First-principles data

Crystal & Space group & System & Theory & Remark & Result \\
\hline
Ni & Fm-3m & pure shear stress on the (001) plane in the [100] direction & DFT-PBEsol & - & d(Ni–Ni) (most elongated Ni–Ni bond, shear strain γ = 14%) 2.714 Å \\
gas-phase ion-pair formation e⁻ + SbCl2(NMe2) → SbCl(NMe2)⁺ + Cl⁻ + e⁻ & - & - & ωB97M-V//ωB97X-D3(BJ) & not checked against measurements & thermochemical threshold E$_{th}$(0 K) 6.77 eV \\
aqueous equilibrium [Zr(OH)4(H2O)2] + HSO3⁻ + H⁺ ⇌ [Zr(SO3)(OH)2(H2O)4] & - & ligand, in any protonation state: sulfite & PBE0-D3(BJ)/SMD//B3LYP-D4 with no outer waters and a literature proton hydration energy & not checked against measurements, and ωB97M-V/SMD's mean absolute error on binding constants is 8.1 log units & log K at 25 °C 6.6 \\
bare Ru(0001) surface & - & reaction Ru(PhEt)(Et-chd) → Ru(PhEt)* + Et-chd* (Ru(PhEt)(Et-chd) = (1-ethyl-1,4-cyclohexadiene)(ethylbenzene)ruthenium) at a full inhibitor layer of pyridine (bound by pyridine → pyridine*; 2.5 per nm²), less one molecule per cell,, surface cell area 1.57 nm², p = 10 Pa & transition-state theory on rev-vdW-DF2//r²SCAN+rVV10 & not checked against measurements; a by-product's leaving isn't counted; from a constrained structure, not a true saddle; the top may be a constrained point on the way into the layer; with estimated vibrations & log10 of the site-normalized net reaction rate in s⁻¹ at 150 °C, with competing channels neglected 4.1; log10 of the site-normalized net reaction rate in s⁻¹ at 250 °C, with competing channels neglected 4.1; log10 of the site-normalized net reaction rate in s⁻¹ at 350 °C, with competing channels neglected 3.3 \\